Within MACE-MPA-0 (machine-learned potential), a hexagonal VB2(11-20) slab (7.5 Å film) is found to have a γ_surf of 3.38 J/m^2.